Calculated properties

We ran r2SCAN+rVV10 on the (0001) face of TlSbF₆ (thallium hexafluoroantimonate) in R-3 and found that its surface energy is 0.28 J/m^2.
When the (001) face of RbCdCl₃ (rubidium cadmium chloride) in Pnma is calculated with r2SCAN+rVV10, the surface energy is 0.34 J/m^2.
We ran r2SCAN+rVV10 on the (10-12) Li₂Ca₆NiCu₃As₆ surface in P-62m (non-spin-polarized) and found that its surface energy is 1.09 J/m^2.
We ran r2SCAN+U+rVV10 on the (20-1) Tl₄Cu₁₁Sn₃O₁₈ surface in C2/m (remark: may be polar) and found that its surface energy is 0.81 J/m^2.
We ran r2SCAN+rVV10 on the (011) face of PbVO₃(OH) in Pc and found that its surface energy is 0.46 J/m^2.
We ran DFT-r2SCAN on the (131) MgHf₅N₆ surface in C2/m and found that its surface energy is 1.65 J/m^2.
We ran DFT-r2SCAN on the (111) Zn₄In₆Se₁₃ surface in I-43m (remark: perhaps lowered by a distortion) and found that its surface energy is 0.26 J/m^2.
When the (112) surface of NiCu5Ge2 in P4/mmm (no spin) is calculated with DFT-r2SCAN, the surface energy is 1.10 J/m^2.
When the (110) Ba₈HfIr₄Ta₃O₂₄ surface in Pm-3m is calculated with DFT-r2SCAN, the surface energy is 1.59 J/m^2.
We ran DFT-r2SCAN on the (110) Zn₄Be₃Si₃O₁₂ surface in P-43n and found that its surface energy is 1.19 J/m^2.
When the (110) Zr₃Si surface in P4₂/n is calculated with DFT-r2SCAN, the surface energy is 1.83 J/m^2.
When the (100) surface of SrCaN in C2/m is calculated with r2SCAN+rVV10, the surface energy is 0.50 J/m^2.
We ran DFT-r2SCAN on the (10-14) BiZnO₃ surface in R3 and found that its surface energy is 0.59 J/m^2.
We ran r2SCAN+rVV10 on the (101) Ag₂GaAlTe₄ surface in I-4 and found that its surface energy is 0.42 J/m^2.
When the (021) surface of LaPrNi8Ru2 in C222 is calculated with DFT-r2SCAN, the surface energy is 1.89 J/m^2.
When the (001) BeSiAs₂ surface in P-4m2 is calculated with DFT-r2SCAN, the surface energy is 1.04 J/m^2.
When the (0001) surface of Cs3Y6Sb2AsTe6 in P-31m is calculated with r2SCAN+rVV10, the surface energy is 0.48 J/m^2.
We ran DFT-r2SCAN on the (010) Th₂Tc₃CoSi₄ surface in Ccce (non-spin-polarized) and found that its surface energy is 1.58 J/m^2.
We ran DFT-r2SCAN on the (110) Ta₄FeSi surface in P4/mcc and found that its surface energy is 2.90 J/m^2.
We ran r2SCAN+rVV10 on the (101) Sr₂CoSb₂ surface in I-42d (remark: may be polar) and found that its surface energy is 0.76 J/m^2.
We ran DFT-r2SCAN on the (101) surface of Sc5Zr2Ta3Os10 in I4/mmm and found that its surface energy is 2.88 J/m^2.
When the (001) surface of MnRhB2 in P21/c is calculated with DFT-r2SCAN, the surface energy is 1.71 J/m^2.
We ran DFT-r2SCAN on the (001) Ni₃Ga₂Al₂ surface in I4/mmm (non-spin-polarized) and found that its surface energy is 0.94 J/m^2.
We ran r2SCAN+rVV10 on the (151) Pd₃Au₆Sn surface in Cmmm and found that its surface energy is 1.33 J/m^2.
We ran DFT-r2SCAN on the (001) La₃CSb surface in P4/mbm and found that its surface energy is 0.60 J/m^2.
We ran DFT-r2SCAN on the (210) RuGe surface in Pm-3m and found that its surface energy is 1.52 J/m^2.
When the (012) CsNa₂As surface in Pmmn is calculated with r2SCAN+rVV10, the surface energy is 0.37 J/m^2.
When the (102) LuGeSe₃ surface in P2₁/c is calculated with r2SCAN+D4, the surface energy is 0.28 J/m^2.
When the (01-15) Zr₅Al₂C₃ surface in R-3m is calculated with DFT-r2SCAN, the surface energy is 1.94 J/m^2.
When the (111) Ra₂RhH₆ surface in Fm-3m is calculated with DFT-r2SCAN, the surface energy is 0.41 J/m^2.
We ran DFT-r2SCAN on the (01-12) face of BiScO₃ (bismuth scandate) in R3c and found that its surface energy is 0.75 J/m^2.
We ran DFT-r2SCAN on the (111) SrCaNi₄ surface in F-43m (another cut of the same face) and found that its surface energy is 0.94 J/m^2.